Calculated properties

Compound & Space group & Case & Theory & Remark & Result \\
\hline
BiSeI & Pnma & holes & r²SCAN with spin–orbit coupling & The undoped crystal's own electrons and holes change the coefficient by 10 μV/K or more up to 10¹⁸ per cm³ at 900 K, and the second set's often at heavier doping and lower temperature too. Those values hang on the gap, and on giving electrons and holes the same relaxation time. r2SCAN usually makes a gap too narrow. HSE06 gives these bands a gap of 1.39 eV & Seebeck coefficient at 900 K (doping 1e+18 per cm³) 371 μV/K; Seebeck coefficient at 900 K (doping 1e+19 per cm³) 550 μV/K; Seebeck coefficient at 900 K (doping 1e+20 per cm³) 360 μV/K; Seebeck coefficient at 900 K (doping 1e+21 per cm³) 174 μV/K \\
MgCoPdO4 & Imma & at 300 K & r²SCAN+U & - & median free path (heat carriers) 140 nm; median speed (heat carriers) 3.4 km/s; median lifetime (heat carriers) 34 ps \\
Ca2BiMnO6 & Cmc21 & - & r²SCAN+U & - & mean on site force constant (Ca) 122 N/m; mean on site force constant (Bi) 247 N/m; mean on site force constant (Mn) 673 N/m; mean on site force constant (O) 194 N/m \\
Cu3PO4 & I-42m & electrons & r²SCAN with spin–orbit coupling & The undoped crystal's own electrons and holes change the coefficient by 10 μV/K or more up to 10²⁰ per cm³ at 300 K, up to 10²⁰ at 600 K and up to 10²⁰ at 900 K, and the second set's often at heavier doping and lower temperature too. Those values hang on the overlap, and on giving electrons and holes the same relaxation time. r2SCAN can close a real gap. HSE06 gives these bands a gap of 1.26 eV & highest power factor over relaxation time (300 K) 1.6 ×10¹⁰ W/(m K² s); highest power factor over relaxation time (600 K) 5.4 ×10¹⁰ W/(m K² s); highest power factor over relaxation time (900 K) 11 ×10¹⁰ W/(m K² s) \\
Ba4Ir3TaO12 & R-3m & - & r²SCAN & without LO-TO splitting & top optical phonon 825 cm-1 \\
Sn2S3 & P21/m & - & r²SCAN+rVV10 & - & vibrational free energy (50 K) 32 meV/atom; vibrational free energy (100 K) 27 meV/atom; vibrational free energy (200 K) 7 meV/atom; vibrational free energy (298 K) -23 meV/atom; vibrational free energy (600 K) -160 meV/atom; vibrational free energy (1000 K) -400 meV/atom \\
SrSbAsO6 & P312 & at a temperature of 300 K & r²SCAN & - & cubic forces at classical thermal displacements percent of harmonic 12; four phonon percent of heat carrying phonons scattering 5; tunnelling percent of conductivity 2 \\
Li2Fe3SnO8 & Cc & - & r²SCAN+U & - & net spin moment (with spin-orbit coupling) 4.00 μB per formula unit \\
LaAg3S3 & R-3 & holes & HSE06 with spin–orbit coupling & - & Seebeck coefficient at 600 K (doping 1e+18 per cm³) 730 μV/K; Seebeck coefficient at 600 K (doping 1e+19 per cm³) 532 μV/K; Seebeck coefficient at 600 K (doping 1e+20 per cm³) 336 μV/K; Seebeck coefficient at 600 K (doping 1e+21 per cm³) 147 μV/K \\
TmAsS & Pnma & - & r²SCAN & - & mean phonon frequency 172 cm-1; Debye temperature of the mean phonon frequency 330 K; widest phonon gap 0 cm-1; zero point energy 32.0 meV/atom; isochoric specific heat at 298 K 0.254 J/(g K) \\
Sb4Se3S3 & P21/m & holes & HSE06 with spin–orbit coupling & - & highest power factor over relaxation time (300 K) 6.5 ×10¹⁰ W/(m K² s); highest power factor over relaxation time (600 K) 15 ×10¹⁰ W/(m K² s); highest power factor over relaxation time (900 K) 26 ×10¹⁰ W/(m K² s) \\
Ca2NiN2 & I4/mmm & - & r²SCAN & - & mean phonon frequency (Ca) 213 cm-1; mean phonon frequency (Ni) 217 cm-1; mean phonon frequency (N) 443 cm-1 \\
SrCrO4 & I41/a & at a temperature of 600 K & r²SCAN & - & frequency below which heat is carried in 100 nm grains (50%) 74 cm-1; frequency below which heat is carried in 100 nm grains (90%) 388 cm-1 \\
TlTaS3 & Pnma & - & r²SCAN & - & rms displacement along one axis at 298 K (Tl) 0.192 Å; rms displacement along one axis at 298 K (Ta) 0.117 Å; rms displacement along one axis at 298 K (S) 0.113 Å \\
LaAs2 & P21/c & - & r²SCAN+rVV10 & - & mean phonon frequency (La) 114 cm-1; mean phonon frequency (As) 150 cm-1 \\
wolframite-type FeVO4 & P2/c & - & HSE & - & electronic permittivity 7.09; refractive index 2.66; birefringence 0.365; reflectance below the gap 0.206; electronic polarisability 9.52 Å³ per formula unit \\
CaAu2SnS4 & I222 & electrons & HSE06 with spin–orbit coupling & - & Seebeck coefficient at 900 K (doping 1e+18 per cm³) -538 μV/K; Seebeck coefficient at 900 K (doping 1e+19 per cm³) -342 μV/K; Seebeck coefficient at 900 K (doping 1e+20 per cm³) -159 μV/K; Seebeck coefficient at 900 K (doping 1e+21 per cm³) -49 μV/K \\
W3Te4Se2 & P-6m2 & - & r²SCAN+rVV10 & - & nearest neighbours (W–Se) 2.57 Å; nearest neighbours (W–Te) 2.71 Å \\
Sr3Al2Si2 & Immm & - & HSE06 with spin–orbit coupling & - & undoped conductivity over relaxation time (300 K) 120 ×10¹⁸ per Ω m s; undoped conductivity over relaxation time (600 K) 120 ×10¹⁸ per Ω m s; undoped conductivity over relaxation time (900 K) 120 ×10¹⁸ per Ω m s \\
OsGe2 & C2/m & electrons & HSE06 with spin–orbit coupling & - & highest power factor over relaxation time (300 K) 8.7 ×10¹⁰ W/(m K² s); highest power factor over relaxation time (600 K) 24 ×10¹⁰ W/(m K² s); highest power factor over relaxation time (900 K) 48 ×10¹⁰ W/(m K² s) \\
Zr2InN & P63/mmc & - & r²SCAN & - & mean linear thermal expansion at 300 K 8.2 ppm/K; mean linear thermal expansion from 300 to 1000 K 9.0 ppm/K; fully quasi harmonic thermal expansion at 300 K 8.5 ppm/K; electrons part of thermal expansion 0.1 ppm/K; mean Gruneisen parameter at 300 K 1.63; thermal pressure at 300 K 3.4 MPa/K \\
ZnInGaTeS3 & P1 & holes & HSE06 with spin–orbit coupling & - & Seebeck coefficient at 600 K (doping 1e+18 per cm³) 681 μV/K; Seebeck coefficient at 600 K (doping 1e+19 per cm³) 484 μV/K; Seebeck coefficient at 600 K (doping 1e+20 per cm³) 292 μV/K; Seebeck coefficient at 600 K (doping 1e+21 per cm³) 124 μV/K \\
RbSb(SO4)F2 & Pna21 & - & r²SCAN & - & strongest infrared line 920 cm-1; strongest infrared line's intensity 1321 km/mol; total infrared intensity 5413 km/mol; highest polar longitudinal frequency 1252 cm-1 \\
BaAl4S7 & Pmn21 & holes & HSE06 with spin–orbit coupling & - & highest power factor over relaxation time (300 K) 6.9 ×10¹⁰ W/(m K² s); highest power factor over relaxation time (600 K) 10 ×10¹⁰ W/(m K² s); highest power factor over relaxation time (900 K) 12 ×10¹⁰ W/(m K² s) \\